First-principles data

Cu3HfSi2 (space group C2/m, #12) / DFT (r2SCAN) / average partial charge on hafnium by Bader partitioning 1.66 e / average partial charge on copper by Bader partitioning -0.22 e / average partial charge on silicon by Bader partitioning -0.50 e
Y4IrGe3 (space group Pmm2) / DFT (r2SCAN) / average partial charge on yttrium by Bader partitioning 1.60 e / average partial charge on iridium by Bader partitioning -2.10 e / average partial charge on germanium by Bader partitioning -1.43 e